Simulation summary

pyridine adsorbed on Ge(100)-(2×1), with one H on each dimer atom, 0.78 intact molecules per nm² / r2SCAN+rVV10 / minimum nonbonded N(ads)···Ge(surf) distance: 3.55 Å